Calculated properties

[DD-r2SCAN] monoclinic HfO2 (P21/c), interstitial N, net spin 1 μB at charge +2 and 0 μB at charge +1 (remark: such values missed their lab check): Franck–Condon shift dFC in charge state +2, from the geometry of charge state +1 = 1.91 eV, Huang–Rhys factor in charge state +2, starting from the geometry of charge state +1 = 56, effective vibrational quantum ħΩ at charge +2 along the generalized coordinate Q between charge states +2 and +1 = 31 meV, Franck–Condon shift dFC in charge state +1, from the geometry of charge state +2 = 2.13 eV, Huang–Rhys factor in charge state +1, starting from the geometry of charge state +2 = 41, effective vibrational quantum ħΩ at charge +1 along the generalized coordinate Q between charge states +2 and +1 = 49 meV